DFT results

At the HSE06 level, B2 cobalt aluminide (strained +4.5% in shear between [001] and [110]) shows a theoretical band-gap energy of 0.00 eV. As measured, unstrained CoAl (Pm-3m) has a band gap of 0 eV (metallic, no gap).

At the LDA level, Sc6P3TeSe2 (C2/m) shows a theoretical band-gap energy of 0.00 eV.

According to r2SCAN, CuHgTlTe3 (Cm) (on the lattice of CuHgInTe3) has a theoretical band-gap energy of 0.00 eV.

According to r²SCAN+D3(BJ), rhombohedral boron monosulfide has a theoretical band-gap energy of 2.21 eV. In the lab, BS (R-3m) shows an optical gap of 3.1 eV (rhombohedral (r-BS), powder, absorption onset at 400 nm, p-type, UV-vis absorption).